MgO in the rock-salt structure with Be occupying 4 of the 16 Mg sites in the cell, one quasi-random cell, (111) film clamped to the lattice of TiN, space group P1, pseudocubic axes a ≤ b ≤ c by PBEsol on r2SCAN+rVV10 geometries (remark: not checked against measurements; for one orientation of the dopants) → mean Born dynamical charge of beryllium in the a direction 1.83 e, average Z*$_{bb}$(Be) 1.85 e, average Born effective charge of Be along the c axis 1.79 e, mean Born dynamical charge of magnesium in the a direction 1.98 e, average Z*$_{bb}$(Mg) 1.99 e, average Born effective charge of Mg along the c axis 1.99 e
MgO in the rock-salt structure with Be occupying 2 of the 16 Mg sites in the cell, one quasi-random cell, (001) film clamped to the lattice of VN, space group P1, pseudocubic axes a ≤ b by PBEsol on r2SCAN+rVV10 geometries (remark: not checked against measurements) → mean Born dynamical charge of beryllium in the a direction 1.98 e, average Z*$_{bb}$(Be) 2.05 e, average Born effective charge of Be along the c axis 1.93 e, mean Born dynamical charge of magnesium in the a direction 1.95 e, average Z*$_{bb}$(Mg) 1.95 e, average Born effective charge of Mg along the c axis 1.97 e